Computed values

We ran HSE06//r2SCAN+rVV10 on the reaction H2O(g) → O(surface) + H2(g) on initially unpassivated InP(110) with oxygen adsorbed to an areal density of 16.3 atoms/nm² (simulation cell with a 1.47 nm² cross-section parallel to the surface) (remark: r2SCAN+rVV10 missed its lab check on metals; a rebuilt layer, which a real surface needn't reach) and found that its mean reaction energy between zero coverage and this coverage is -0.32 eV.
We ran r2SCAN+rVV10 on the reaction HCl(g) → HCl(surface, split or whole) on β-Si3N4(10-10) surface with NH2 and NH densities of 4.5 and 4.5 per nm², after 3.0 HCl per nm² were adsorbed (simulation cell with a 1.32 nm² cross-section parallel to the surface) (remark: not checked against measurements) and found that its mean reaction energy between zero coverage and this coverage is -1.30 eV and its mean reaction energy between 1.5 nm⁻² and this coverage is -1.18 eV.
When the reaction Br(g) → Br(surface) on Rh(100) surface carrying 3.5 adsorbed bromine atoms per nm², with no termination before adsorption (simulation cell with a 1.15 nm² cross-section parallel to the surface) is calculated with r2SCAN+rVV10 (remark: this method missed its lab check; its electronic state is in doubt), the mean reaction energy between zero coverage and this coverage is -3.94 eV.
When the reaction O(surface) + H2S(g) → S(surface) + H2O(g) on initially bare α-quartz SiO2(0001), closed by siloxane bridges, after replacing 1.4 O per nm² by S (1.44 nm² cell) is calculated with RPBE//r2SCAN+rVV10 (remark: not checked against measurements), the mean reaction energy between zero coverage and this coverage is 1.63 eV and the mean reaction energy between 0.7 nm⁻² and this coverage is 1.61 eV.
When the reaction O(surface) + 2 HCl(g) → 2 Cl(surface) + H2O(g) on α-MoO3(010) (initially bare) after replacement of 5.4 O/nm² with 2 Cl per O (simulation cell with a 1.29 nm² cross-section parallel to the surface) is calculated with rev-vdW-DF2//r2SCAN+rVV10 (remark: not checked against measurements; a rebuilt layer, which a real surface needn't reach; the slab may be too thin), the mean reaction energy between zero coverage and this coverage is -0.20 eV and the mean reaction energy between 3.1 nm⁻² and this coverage is -0.43 eV.
We ran RPBE//r2SCAN+rVV10 on the reaction H(surface) + 1/2 Cl2(g) → Cl(surface) + 1/2 H2(g) on diamond(111), with one H on each top C atom, after replacing 4.6 H per nm² by Cl (simulation cell with a 0.88 nm² cross-section parallel to the surface) (remark: r2SCAN+rVV10 missed its lab check on metals) and found that its mean reaction energy between zero coverage and this coverage is 0.14 eV.
When the reaction NH2(surface) + 1/2 Cl2(g) → Cl(surface) + 1/2 N2(g) + H2(g) on GaN(10-10), with one NH2 on each top Ga and one H on each top N, after replacing 2.0 NH2 per nm² by Cl (0.99 nm² cell) is calculated with RPBE//r2SCAN+rVV10 (remark: not checked against measurements), the mean reaction energy between zero coverage and this coverage is -1.19 eV.
We ran RPBE//r2SCAN+rVV10 on the reaction N(surface) + 2 H2O(g) → 2 O(surface) + NH3(g) + 1/2 H2(g) on initially bare TaN(100) in its cubic phase, after O-for-N substitution of 7.8 N per nm² at 2 O per N (simulation cell with a 0.77 nm² cross-section parallel to the surface) (remark: not checked against measurements; a rebuilt layer, which a real surface needn't reach; r2SCAN+rVV10's magnetism here may be an artefact; the slab may be too thin; the starting surface has a lower form) and found that its mean reaction energy between zero coverage and this coverage is -2.51 eV and its mean reaction energy between 5.2 nm⁻² and this coverage is -1.62 eV.
We ran HSE06//r2SCAN+rVV10 on the reaction O(surface) + 1/2 S2(g) → S(surface) + 1/2 O2(g) on initially bare rutile SnO2(110), after replacing 7.0 O per nm² by S (simulation cell with a 1.29 nm² cross-section parallel to the surface) (remark: not checked against measurements; sensitive to the slab's thickness) and found that its mean reaction energy between zero coverage and this coverage is 1.23 eV.
We ran r2SCAN+rVV10 on the reaction 1/2 F2(g) → F(surface) on slab of W(110) with preadsorbed O (0.50 ML, 2×1 pattern, threefold hollow positions) and 10.6 F atoms subsequently adsorbed per nm² (simulation cell with a 1.13 nm² cross-section parallel to the surface) (remark: this method missed its lab check; a rebuilt layer, which a real surface needn't reach) and found that its mean reaction energy between zero coverage and this coverage is -3.74 eV and its mean reaction energy between 7.1 nm⁻² and this coverage is -3.34 eV.
We ran HSE06//r2SCAN+rVV10 on the reaction N(g) → N(surface) on initially bare Si(100), with buckled dimers (p(2×2)), after adsorbing 10.2 N per nm² (1.18 nm² cell) (remark: r2SCAN+rVV10 missed its lab check on metals; a rebuilt layer, which a real surface needn't reach) and found that its mean reaction energy between zero coverage and this coverage is -6.27 eV.
When the reaction HCl(g) → Cl(surface) + 1/2 H2(g) on Ru(10-10) surface carrying 6.5 adsorbed chlorine atoms per nm², with no termination before adsorption (simulation cell with a 0.92 nm² cross-section parallel to the surface) is calculated with r2SCAN+rVV10 (remark: this method missed its lab check; r2SCAN+rVV10's magnetism here may be an artefact), the mean reaction energy between zero coverage and this coverage is -1.72 eV.
We ran rev-vdW-DF2//r2SCAN+rVV10 on the reaction N(surface) + 3 HF(g) → 3 F(surface) + NH3(g) on F/H-terminated AlN(10-10) (F on every top Al, H on every top N) in which 4.3 N nm⁻² have each been exchanged for 3 F (simulation cell with a 0.93 nm² cross-section parallel to the surface) (remark: not checked against measurements; a rebuilt layer, which a real surface needn't reach) and found that its mean reaction energy between zero coverage and this coverage is -2.95 eV.
We ran rev-vdW-DF2//r2SCAN+rVV10 on the reaction O(g) → O(surface) on Ir(100) surface carrying 6.8 adsorbed oxygen atoms per nm², with no termination before adsorption (simulation cell with a 1.18 nm² cross-section parallel to the surface) (remark: r2SCAN+rVV10 missed its lab check) and found that its mean reaction energy between zero coverage and this coverage is -5.20 eV.
When the reaction HCl(g) → HCl(surface, split or whole) on clean hexagonal La2O3(0001) after uptake of 3.3 HCl/nm² (simulation cell with a 1.20 nm² cross-section parallel to the surface) is calculated with rev-vdW-DF2//r2SCAN+rVV10 (remark: not checked against measurements; a rebuilt layer, which a real surface needn't reach), the mean reaction energy between zero coverage and this coverage is -2.05 eV and the mean reaction energy between 1.7 nm⁻² and this coverage is -2.29 eV.
When the reaction O(surface) + H2S(g) → S(surface) + H2O(g) on S-substituted bixbyite Y2O3(111) (1.5 O per nm² replaced by S, starting from the bare surface) (simulation cell with a 1.94 nm² cross-section parallel to the surface) is calculated with rev-vdW-DF2//r2SCAN+rVV10 (remark: not checked against measurements), the mean reaction energy between zero coverage and this coverage is -0.12 eV and the mean reaction energy between 0.5 nm⁻² and this coverage is -0.07 eV.
When the reaction HCl(g) → Cl(surface) + 1/2 H2(g) on (11-20) face of 4H-SiC, initially bare, after uptake of 14.9 Cl per square nanometre (simulation cell with a 1.07 nm² cross-section parallel to the surface) is calculated with r2SCAN+rVV10 (remark: this method missed its lab check on metals; a rebuilt layer, which a real surface needn't reach), the mean reaction energy between zero coverage and this coverage is -0.97 eV.
We ran RPBE//r2SCAN+rVV10 on the reaction F(g) → F(surface) on initially unpassivated GaAs(110) with fluorine adsorbed to an areal density of 11.8 atoms/nm² (simulation cell with a 1.35 nm² cross-section parallel to the surface) (remark: r2SCAN+rVV10 missed its lab check on metals; a rebuilt layer, which a real surface needn't reach) and found that its mean reaction energy between zero coverage and this coverage is -4.02 eV.
We ran RPBE//r2SCAN+rVV10 on the reaction HBr(g) → HBr(surface, split or whole) on clean (111) surface of Cu2O following HBr adsorption to a coverage of 2.4 molecules/nm² (simulation cell with a 1.24 nm² cross-section parallel to the surface) (remark: not checked against measurements; a rebuilt layer, which a real surface needn't reach) and found that its mean reaction energy between zero coverage and this coverage is -1.68 eV and its mean reaction energy between 0.8 nm⁻² and this coverage is -1.43 eV.
We ran r2SCAN+rVV10 on the reaction O(g) → O(surface) on Pd(111) surface carrying 5.1 adsorbed oxygen atoms per nm², with no termination before adsorption (simulation cell with a 0.79 nm² cross-section parallel to the surface) (remark: this method missed its lab check; a rebuilt layer, which a real surface needn't reach; its electronic state is in doubt; r2SCAN+rVV10's magnetism here may be an artefact) and found that its mean reaction energy between zero coverage and this coverage is -4.15 eV.
When the reaction H2S(g) → S(surface) + H2(g) on Ag(111) surface carrying 13.9 adsorbed sulfur atoms per nm², with no termination before adsorption (simulation cell with a 0.86 nm² cross-section parallel to the surface) is calculated with r2SCAN+rVV10 (remark: this method missed its lab check; a rebuilt layer, which a real surface needn't reach), the mean reaction energy between zero coverage and this coverage is -0.29 eV.
We ran RPBE//r2SCAN+rVV10 on the reaction O(surface) + 2 HF(g) → 2 F(surface) + H2O(g) on F-substituted m-WO3(001), initially bare, with 1.8 O per nm² removed and 2 F added for each (simulation cell with a 1.08 nm² cross-section parallel to the surface) (remark: not checked against measurements) and found that its mean reaction energy between zero coverage and this coverage is -0.09 eV and its mean reaction energy between 0.9 nm⁻² and this coverage is 0.21 eV.
When the reaction O(surface) + 2 HF(g) → 2 F(surface) + H2O(g) on rearranged form of fluorinated rutile TiO2(110), with terminal F and bridging F, after replacing 5.2 O per nm² by 2 F each (1.15 nm² cell) is calculated with rev-vdW-DF2//r2SCAN+rVV10 (remark: not checked against measurements; a rebuilt layer, which a real surface needn't reach; sensitive to the slab's thickness), the mean reaction energy between 3.5 nm⁻² and this coverage is -0.80 eV.
We ran rev-vdW-DF2//r2SCAN+rVV10 on the reaction H2S(g) → S(surface) + H2(g) on initially bare Mo(211), after adsorbing 8.3 S per nm² (0.97 nm² cell) (remark: r2SCAN+rVV10 missed its lab check; a rebuilt layer, which a real surface needn't reach; r2SCAN+rVV10's magnetism here may be an artefact) and found that its mean reaction energy between zero coverage and this coverage is -2.57 eV.